Relaxed structures from a DFT study of gaseous MgCpCl; name: chloro(cyclopentadienyl)magnesium

They can include metastable forms and fragments. An ion may have rearranged or come apart. Learned potentials proposed many of the starting structures.

The anion of MgCpCl (5 C, 1 Cl, 5 H and 1 Mg atoms, charge -1, doublet), relaxed in ωB97X-D3(BJ):
12
pbc="F F F"
Mg 0.849 0.714 1.264
C -0.264 -1.289 0.312
C 0.605 -0.73 -0.655
C 0.092 0.533 -1.022
C -1.095 0.754 -0.282
C -1.319 -0.377 0.532
H -0.139 -2.247 0.8
H 1.523 -1.169 -1.021
H 0.55 1.223 -1.717
H -1.717 1.638 -0.327
H -2.123 -0.497 1.245
Cl 3.038 1.447 0.871
